Calculated properties

trigonal TiSiC$_{2}$ [P3m1, No. 156], under biaxial strain of +2.4% in the (0001) plane | LDA (remark: doubtful) | electron effective mass: 0.28 m_e